Computed values

At the SevenNet-l3i5 (machine-learned potential) level, rhombohedral Sc3Y2Ga2N7 (R3m, no. 160) ((0001)-plane biaxial strain: -2.4%) shows an average volume per atom of 12 Å³/atom.